Simulation summary

* W4Mo5 (I4/mmm): DFT-r2SCAN absorptive part of the interband relative permittivity at 3 eV 24, absorptive part of the interband relative permittivity at 5 eV 27
* hexagonal In₆La₂Sr (P6/mmm, #191): DFT-r2SCAN real dielectric function ε_1(633 nm) -5.7, absorptive part ε_2 of the complex permittivity for 633 nm light 18
* SrCa2Ir (Cmcm): DFT-r2SCAN ⟨q_Bader⟩(Sr) 1.07 e, ⟨q_Bader⟩(Ca) 0.96 e, ⟨q_Bader⟩(Ir) -2.99 e
* triclinic As₂AuSn₄ (P1̄, #2): r2SCAN+rVV10 volume-specific absorption cross-section σ_abs/V of a small sphere in H₂O (400–700 nm) 12 μm²/μm³, volume-specific absorption cross-section σ_abs/V of a small sphere in H₂O (700–1350 nm) 3.3 μm²/μm³
* La3Pt2Au4 (C2/m): DFT-r2SCAN absorptive part of the interband relative permittivity at 3 eV 13, absorptive part of the interband relative permittivity at 5 eV 8.0
* monoclinic C₁₂H₈AgN₂O₄ (P2₁/c, #14): r2SCAN+rVV10 volume 9.9 Å^3/atom
* tetragonal AuBaPdSn₂ (P4/nmm, #129): DFT-r2SCAN n(Ba 5p) per atom summed over filled states 6.0, mean energy of the filled barium 5p states measured from the Fermi level -13.48 eV, n(Pd 4d) per atom summed over filled states 9.4, mean energy of the filled palladium 4d states measured from the Fermi level -3.18 eV, n(Au 5d) per atom summed over filled states 9.7, mean energy of the filled gold 5d states measured from the Fermi level -4.67 eV
* rock-salt SnS (Fm-3m): DFT-HSE06 calculated E_g (with SOC) 0.14 eV [lab value: SnS (Pnma): band gap 1.08 eV (300 K, optical absorption)]
* hexagonal Ga₃RuSc₂ (P6₃/mmc, #194): DFT-r2SCAN distance between the nearest ruthenium and gallium atoms 2.60 Å, distance between the nearest scandium and gallium atoms 2.97 Å
* hexagonal Co₃GeZr₂ (P6₃/mmc, #194): DFT-r2SCAN unsigned quadrupole coupling constant (QCC) of Co 18.4 MHz, Co NQR frequency ν_NQR (highest line) 3.85 MHz, principal EFG component V_zz at the Ge site -2.85 ×10²¹ V/m², asymmetry parameter η of the Ge EFG tensor 0.10, unsigned quadrupole coupling constant (QCC) of Ge 13.5 MHz, Ge NQR frequency ν_NQR (highest line) 2.25 MHz
* tetragonal AuLaSb₂ (P4/nmm, #129): r2SCAN+rVV10 volume-specific absorption cross-section σ_abs/V of a small sphere in H₂O (400–700 nm) 12 μm²/μm³, volume-specific absorption cross-section σ_abs/V of a small sphere in H₂O (700–1350 nm) 5.6 μm²/μm³
* triclinic Cr₃O₂₄P₆V (P1, #1): r2SCAN+U distance between the nearest phosphorus and oxygen atoms 1.51 Å, distance between the nearest chromium and oxygen atoms 1.80 Å, distance between the nearest vanadium and oxygen atoms 1.82 Å
* TiMn2Pt3 (Cmmm): DFT-r2SCAN maximum ρλ over the transport axes 20.5 ×10⁻¹⁶ Ω m², spin polarization of the current -4 %
* monoclinic AgBi₃Te₅ (C2/m, #12): r2SCAN+rVV10 second-order elastic constant C44 8.1 GPa, second-order elastic constant C55 20.1 GPa, second-order elastic constant C66 24.3 GPa, second-order elastic constant C15 3.2 GPa, second-order elastic constant C25 0.5 GPa, second-order elastic constant C35 11.1 GPa
* tetragonal AlO₄Sr₂ (I4/mmm, #139): DFT-r2SCAN intensity reflection coefficient at 450 nm 4 %, intensity reflection coefficient at 550 nm 16 %, intensity reflection coefficient at 633 nm 19 %, intensity reflection coefficient at 650 nm 24 %
* triclinic CuGe₄O₁₂Yb₂ (P1̄, #2): r2SCAN+U abs(m_spin) on Yb (SOC) 0.87 μ_B, abs(m_spin) on Cu (SOC) 0.74 μ_B
* monoclinic FrS₂Sb (C2/c, #15): r2SCAN+rVV10 shifted to the HSE06 gap calculated absorption edge offset above E_g 0.20 eV, photon energy hν at the 10 per micron onset of direct absorption 3.21 eV, α_direct at λ = 589 nm 0.00 per μm, ideal solar conversion efficiency of a 0.5 micron thick PV cell without phonon-assisted absorption 7.4 %
* hexagonal Cl₆CrCs₂ (P6₃mc, #186): r2SCAN+U+rVV10 net magnetic moment μ 0.22 μB per atom
* triclinic C₂₀H₆F₁₂O₁₂S₄ (P1̄, #2): r2SCAN+rVV10 formation energy from the elements -0.83 eV per atom
* tetragonal Pd₆YZr (P4/mmm, #123): DFT-r2SCAN n(Y 4d) per atom summed over filled states 2.0, mean energy of the filled yttrium 4d states measured from the Fermi level -2.87 eV, n(Zr 4d) per atom summed over filled states 2.8, mean energy of the filled zirconium 4d states measured from the Fermi level -3.12 eV, n(Pd 4d) per atom summed over filled states 9.3, mean energy of the filled palladium 4d states measured from the Fermi level -2.94 eV
* triclinic AuBr₆CuK (P1, #1): r2SCAN+rVV10 shifted to the HSE06 gap calculated absorption edge offset above E_g 0.14 eV, photon energy hν at the 10 per micron onset of direct absorption 2.22 eV, α_direct at λ = 589 nm 0.28 per μm, ideal solar conversion efficiency of a 0.5 micron thick PV cell without phonon-assisted absorption 19.6 %
* tetragonal La₂Rh₃RuSb₄ (P4̄m2, #115), 99Ru Mössbauer parameters: DFT-r2SCAN Ru IS vs. Ru metal -0.65 mm/s, Ru quadrupole coupling constant -0.52 mm/s, principal EFG component V_zz at the Ru site -6.74 ×10²¹ V/m², asymmetry parameter η of the Ru EFG tensor 0.00
* orthorhombic V (vanadium) (Fddd, #70): DFT-r2SCAN absorptive part of the interband relative permittivity at 3 eV 23, absorptive part of the interband relative permittivity at 5 eV 9.0
* rhombohedral AgMg₃Zn₈ (R3m, #160): DFT-r2SCAN shortest Zn–Zn bond length 2.55 Å, distance between the nearest magnesium and zinc atoms 2.95 Å, distance between the nearest silver and zinc atoms 2.98 Å
* hexagonal AuLaZn (P6₃/mmc, #194): DFT-r2SCAN unsigned quadrupole coupling constant (QCC) of Zn 31.1 MHz, Zn NQR frequency ν_NQR (highest line) 9.34 MHz
* Gd2(C2O4)(HPO3)2·4H2O (P-1): DFT-HSE06 calculated direct band gap 5.64 eV
* tetragonal Au₂Ca₅Zn (I4/mcm, #140): DFT-r2SCAN shortest Au–Au bond length 2.92 Å, distance between the nearest calcium and gold atoms 3.07 Å, distance between the nearest calcium and zinc atoms 3.35 Å
* K3TaPo4 (I-43m): r2SCAN shifted to the HSE06 gap with spin–orbit coupling α_direct at λ = 589 nm 16 per μm, ideal solar conversion efficiency of a 0.5 micron thick PV cell without phonon-assisted absorption 31.7 %
* monoclinic Ag₂Br₆Cu (P2₁/c, #14): r2SCAN+U+rVV10 g(E_F) 0.063 per eV per atom
* orthorhombic Au₆CuMg₅ (Immm, #71): DFT-r2SCAN distance between the nearest copper and gold atoms 2.71 Å, distance between the nearest magnesium and gold atoms 2.77 Å
* Zr3Rh2Au (P4/mmm): DFT-r2SCAN volume-specific absorption cross-section σ_abs/V of a small sphere in H₂O (400–700 nm) 23 μm²/μm³, volume-specific absorption cross-section σ_abs/V of a small sphere in H₂O (700–1350 nm) 4.3 μm²/μm³
* tetragonal AgZnZr₄ (P4/mmm, #123): DFT-r2SCAN distance between the nearest zirconium and zinc atoms 2.91 Å, distance between the nearest zirconium and silver atoms 3.03 Å